CdF2(111), reaction Cd* + 2 F* + 2 Hacac(g) → Cd vacancy + Cd(acac)2(g) + 2 HF(g) at a top Cd atom (originally bonded to 7 F), 1.50 nm² cell
functional: rev-vdW-DF2//r2SCAN+rVV10
remark: r2SCAN+rVV10 missed its lab check on which materials etch
overall reaction energy per atom removed: 3.24 eV

MgF2(110), reaction Mg* + 2 F* + 2 CH3COOH(g) → Mg vacancy + Mg(CH3COO)2(g) + 2 HF(g) at a top Mg atom (originally bonded to 5 F), 1.58 nm² cell
functional: HSE06-D3(BJ)//r2SCAN+rVV10
remark: r2SCAN+rVV10 missed its lab check on which materials etch
overall reaction energy per atom removed: 5.00 eV

surface-fluorinated monoclinic HfO2(-111) (F coverage: 18.3 atoms/nm²), reaction Hf* + 4 F* + 2 CF3COOH(g) → Hf vacancy + HfF2(CF3COO)2(g) + 2 HF(g) at a top Hf atom (originally bonded to 6 F; already out on the surface, 6.3 Å from its lattice site), with surface reconstruction, 1.31 nm² surface cell
functional: ωB97M-V//r2SCAN+rVV10
remark: r2SCAN+rVV10 missed its lab check on which materials etch; the surface has many rebuilt forms, and lower ones may exist; the surface is metastable, as it has a lower form
overall reaction energy per atom removed: 2.90 eV

PdCl2 (bulk) (Pnnm), etch reaction PdCl2(s) + PEt3(g) → PdCl2(PEt3)(g)
functional: RPBE//r2SCAN+rVV10
remark: only r2SCAN+rVV10 has a lab check's verdict
overall reaction energy per atom removed: -1.15 eV

F-covered bixbyite In2O3(111) with 3.4 F atoms per nm², reaction In* + 3 F* + H2O(g) → In vacancy + InF2(OH)(g) + HF(g) at a top In atom (originally bonded to 3 O and 3 F), 1.78 nm² supercell
functional: HSE06-D3(BJ)//r2SCAN+rVV10
remark: r2SCAN+rVV10 missed its lab check on which materials etch
overall reaction energy per atom removed: 6.38 eV

CuCl2(001) slab, reaction Cu* + 2 Cl* + 2 CH3COOH(g) → Cu vacancy + Cu(CH3COO)2(g) + 2 HCl(g) at a top Cu atom (originally bonded to 4 Cl), 1.67 nm² supercell
functional: RPBE//r2SCAN+rVV10
remark: r2SCAN+rVV10 missed its lab check on which materials etch; a lower magnetic state may exist; its electronic state is in doubt
overall reaction energy per atom removed: 1.73 eV

LaF3(0001) slab, reaction La* + 3 F* + 3 CH3SH(g) → La vacancy + La(SCH3)3(g) + 3 HF(g) at a top La atom (originally bonded to 9 F), 1.33 nm² supercell
functional: r2SCAN+rVV10
remark: this method missed its lab check on which materials etch
overall reaction energy per atom removed: 8.99 eV

6-fold site of α-AlF3(01-12), reaction Al* + 3 F* + 2 Hacac(g) → Al vacancy + AlF(acac)2(g) + 2 HF(g) at a top Al atom (originally bonded to 6 F), 1.92 nm² supercell
functional: HSE06-D3(BJ)//r2SCAN+rVV10
remark: r2SCAN+rVV10 missed its lab check on which materials etch
overall reaction energy per atom removed: 4.20 eV

SrF2(111) slab, reaction Sr* + 2 F* + HNMe2(g) → Sr vacancy + SrF(NMe2)(g) + HF(g) at a top Sr atom (originally bonded to 7 F), 1.29 nm² supercell
functional: RPBE//r2SCAN+rVV10
remark: r2SCAN+rVV10 missed its lab check on which materials etch
overall reaction energy per atom removed: 6.74 eV

CrF3(01-12) at its fivefold site, reaction Cr* + 3 F* + SiCl4(g) → Cr vacancy + CrF2Cl(g) + SiFCl3(g) at a top Cr atom (originally bonded to 5 F), 1.27 nm² supercell
functional: RPBE//r2SCAN+rVV10
remark: r2SCAN+rVV10 missed its lab check on which materials etch; includes a rearrangement of the surface
overall reaction energy per atom removed: 2.51 eV

BaF2(111) slab, reaction Ba* + 2 F* + CH3OH(g) → Ba vacancy + BaF(OCH3)(g) + HF(g) at a top Ba atom (originally bonded to 7 F), 1.48 nm² supercell
functional: ωB97M-V//r2SCAN+rVV10
remark: r2SCAN+rVV10 missed its lab check on which materials etch
overall reaction energy per atom removed: 6.94 eV

GaF3 (bulk) (R-3c), etch reaction GaF3(s) + en(g) → GaF3(en)(g) (en = ethylenediamine)
functional: rev-vdW-DF2//r2SCAN+rVV10
remark: only r2SCAN+rVV10 has a lab check's verdict
overall reaction energy per atom removed: 0.32 eV

fluorinated alpha-Al2O3(0001), 10.2 F/nm², reaction Al* + 3 F* + HCl(g) → Al vacancy + AlF2Cl(g) + HF(g) at a top Al atom (originally bonded to 3 F and 3 O), with surface reconstruction, 1.37 nm² surface cell
functional: RPBE//r2SCAN+rVV10
remark: r2SCAN+rVV10 missed its lab check on which materials etch; the surface has many rebuilt forms, and lower ones may exist
overall reaction energy per atom removed: 2.97 eV

SnF4 (bulk) (I4/mmm), etch reaction SnF4(s) + 2 CO(g) → SnF4(CO)2(g)
functional: r2SCAN+rVV10
overall reaction energy per atom removed: 1.50 eV

AgCl(100) slab, reaction Ag* + Cl* + HI(g) → Ag vacancy + AgI(g) + HCl(g) at a top Ag atom (originally bonded to 4 Cl), 1.81 nm² supercell
functional: rev-vdW-DF2//r2SCAN+rVV10
remark: r2SCAN+rVV10 missed its lab check on which materials etch; the whole slab distorted, so it may not be the real surface
overall reaction energy per atom removed: 1.79 eV

rutile SnO2(110) fluorinated to a coverage of 9.3 F atoms/nm², reaction Sn* + 4 F* + 3 HNMe2(g) → Sn vacancy + SnF(NMe2)3(g) + 3 HF(g) at a top Sn atom (originally bonded to 5 O and 1 F), 1.29 nm² supercell
functional: ωB97M-V//r2SCAN+rVV10
remark: r2SCAN+rVV10 missed its lab check on which materials etch; sensitive to the slab's thickness
overall reaction energy per atom removed: 7.37 eV

pristine bixbyite Y2O3(111) surface, reaction Y* + 3 HCl(g) + 2 CH3CN(g) → Y vacancy holding 3 H + YCl3(CH3CN)2(g) at a top Y atom (originally bonded to 5 O), 1.94 nm² supercell
functional: HSE06-D3(BJ)//r2SCAN+rVV10
remark: not checked against measurements
overall reaction energy per atom removed: -2.40 eV

HfF4(100), reaction Hf* + 4 F* + DME(g) → Hf vacancy + HfF4(DME)(g) (DME = 1,2-dimethoxyethane) at a top Hf atom (originally bonded to 6 F), 1.52 nm² cell
functional: ωB97M-V//r2SCAN+rVV10
remark: not checked against measurements
overall reaction energy per atom removed: 2.16 eV

amorphous HfOF2 model, reaction Hf* + 4 F* + 2 CO(g) → Hf vacancy + HfF4(CO)2(g) at a top Hf atom (originally bonded to 6 F), 1.39 nm² supercell
functional: HSE06-D3(BJ)//r2SCAN+rVV10
remark: not checked against measurements; one site of one small amorphous model
overall reaction energy per atom removed: 2.00 eV

MgCl2 (bulk) (R-3m), etch reaction MgCl2(s) + 2 Hacnac(g) → Mg(acnac)2(g) + 2 HCl(g) (acnac = 4-iminopent-2-en-2-olate)
functional: r2SCAN+rVV10
overall reaction energy per atom removed: 2.16 eV

ZnF2 (bulk) (P42/mnm), etch reaction ZnF2(s) + THF(g) → ZnF2(THF)(g)
functional: ωB97M-V//r2SCAN+rVV10
remark: only r2SCAN+rVV10 has a lab check's verdict
overall reaction energy per atom removed: 1.87 eV

amorphous ZrF4 model, reaction Zr* + 4 F* + 2 C2H6(g) → Zr vacancy + ZrF2(C2H5)2(g) + 2 HF(g) at a top Zr atom (originally bonded to 6 F), 1.39 nm² supercell
functional: r2SCAN+rVV10
remark: this method missed its lab check on which materials etch; one site of one small amorphous model
overall reaction energy per atom removed: 7.95 eV

β-PbF2 (111) surface, reaction Pb* + 2 F* + 2 PMe3(g) → Pb vacancy + PbF2(PMe3)2(g) at a top Pb atom (originally bonded to 7 F), 1.35 nm² supercell
functional: HSE06-D3(BJ)//r2SCAN+rVV10
remark: not checked against measurements; the vacancy's form may be peculiar to r2SCAN+rVV10
overall reaction energy per atom removed: 1.63 eV

HfF4 (bulk) (C2/c), etch reaction HfF4(s) + 2 Hdmae(g) → HfF2(dmae)2(g) + 2 HF(g) (dmae = 2-dimethylaminoethoxide)
functional: rev-vdW-DF2//r2SCAN+rVV10
remark: only r2SCAN+rVV10 has a lab check's verdict
overall reaction energy per atom removed: 1.77 eV

FeF3(01-12) at its fivefold site, reaction Fe* + 3 F* + 3 SiCl4(g) → Fe vacancy + FeCl3(g) + 3 SiFCl3(g) at a top Fe atom (originally bonded to 5 F), 1.33 nm² supercell
functional: rev-vdW-DF2//r2SCAN+rVV10
remark: r2SCAN+rVV10 missed its lab check on which materials etch
overall reaction energy per atom removed: 1.39 eV

FeCl2(10-14), reaction Fe* + 2 Cl* + CH4(g) → Fe vacancy + FeCl(CH3)(g) + HCl(g) at a top Fe atom (originally bonded to 5 Cl), 1.50 nm² cell
functional: HSE06-D3(BJ)//r2SCAN+rVV10
remark: r2SCAN+rVV10 missed its lab check on which materials etch; includes a rearrangement of the surface; the vacancy's form may be peculiar to r2SCAN+rVV10
overall reaction energy per atom removed: 5.48 eV

LaCl3 (bulk) (P63/m), etch reaction LaCl3(s) + 3 Hacnac(g) → La(acnac)3(g) + 3 HCl(g) (acnac = 4-iminopent-2-en-2-olate)
functional: HSE06-D3(BJ)//r2SCAN+rVV10
remark: only r2SCAN+rVV10 has a lab check's verdict
overall reaction energy per atom removed: 4.02 eV

fluorinated anatase TiO2(101), with 10.3 F per nm², reaction Ti* + 4 F* + 3 Ga(NMe2)3(g) → Ti vacancy + TiF(NMe2)3(g) + 3 GaF(NMe2)2(g) at a top Ti atom (originally bonded to 4 O and 2 F), 1.16 nm² supercell
functional: r2SCAN+rVV10
remark: this method missed its lab check on which materials etch
overall reaction energy per atom removed: 4.26 eV

MnCl2 (bulk) (R-3m), etch reaction MnCl2(s) + NH3(g) → MnCl(NH2)(g) + HCl(g)
functional: r2SCAN+rVV10
overall reaction energy per atom removed: 3.62 eV

InF3(01-12), reaction In* + 3 F* + 3 CF3COOH(g) → In vacancy + In(CF3COO)3(g) + 3 HF(g) at a top In atom (originally bonded to 6 F), 1.17 nm² cell
functional: HSE06-D3(BJ)//r2SCAN+rVV10
remark: r2SCAN+rVV10 missed its lab check on which materials etch
overall reaction energy per atom removed: 3.60 eV

CuCl(110) slab, reaction Cu* + Cl* + SMe2(g) → Cu vacancy + CuCl(SMe2)(g) at a top Cu atom (originally bonded to 3 Cl), 1.60 nm² supercell
functional: HSE06-D3(BJ)//r2SCAN+rVV10
remark: not checked against measurements; the whole slab distorted, so it may not be the real surface
overall reaction energy per atom removed: 1.12 eV

bulk NiCl2 (R-3m), etch reaction NiCl2(s) + 2 CH3COOH(g) → Ni(CH3COO)2(g) + 2 HCl(g)
functional: r2SCAN+rVV10
remark: a structure isn't fully relaxed; another spin state is close in energy
overall reaction energy per atom removed: 2.78 eV